DFT results

Within HSE, the (010) Ni2Pt surface (space group C2/m) (film thickness 7.3 Å) (remark: doubtful) is found to have a work function φ of 4.57 eV.
Within GGA-PBEsol, the (110) surface of VTaNbC3 (space group I4mm) (6.5 Å film) is found to have a work function φ of 3.70 eV.
the (10-10) HCoO2 surface (space group R-3m) (film thickness 5.8 Å) was studied in HSE (remark: doubtful), where its work function φ equals 6.47 eV.
Within r²SCAN, the (11-20) surface of VW3CN3 (space group P3m1) (7.1 Å film) is found to have a work function φ of 4.74 eV.
A (101)-oriented film of Sr6Sb3O2 (≈15-Å-thick layer with the outermost O substituted by N, indices in the ordered crystal's lattice basis) was studied in HSEsol, where its work function φ equals 3.59 eV.
the (001) Al2Cu3Au surface (space group I41/amd) (film thickness 5.7 Å) was studied in HSE12s (remark: doubtful), where its work function φ equals 4.46 eV.
Experiment gives Ir (fcc, Fm-3m) a work function of 5.3 eV (polycrystal). Within GGA-PBEsol, the (10-11) Ir surface (space group R-3m) (film thickness 11.7 Å) is found to have a work function φ of 5.56 eV.
Within vdW-DF-cx, the (001) Cu2Ti3O surface (space group P4132) (film thickness 6.6 Å) is found to have a work function φ of 3.47 eV.
A (0001) film of Au2In3 (about 13 Å thick, with Cu for the outermost In) was studied in GGA-PBEsol, where its work function φ equals 5.03 eV.
Within HISS, the (110) ZrHf3C4 surface (space group P4/mmm) (film thickness 11.6 Å) is found to have a work function φ of 4.30 eV.
the (110) SnAuMg2 surface (space group P4/mmm) (film thickness 13.8 Å) was studied in HSE03+SOC, where its work function φ equals 3.92 eV.
Within HSE, the (100) Sn2AuPd8 surface (space group C2/m) (film thickness 13.3 Å) is found to have a work function φ of 4.48 eV.
Within DFT-LDA, the (010) IrMgP surface (space group P21/c) (film thickness 7.7 Å) is found to have a work function φ of 4.32 eV.
the (100) Al7Cu2Ca3 surface (space group C2/m) (film thickness 9.0 Å) was studied in r²SCAN, where its work function φ equals 3.53 eV.
Within HSE, the (001) Pb2RuNaO6 surface (space group P21/c) (film thickness 8.1 Å) (remark: doubtful: the cells may differ in a second way, such as a distortion that only some of them made, so their differences needn't come from the stated change) is found to have a work function φ of 4.76 eV.
Within r2SCAN+D3(BJ), the (001) Ag4Au4Pd surface (space group I4/mmm) (film thickness 8.0 Å) is found to have a work function φ of 4.62 eV.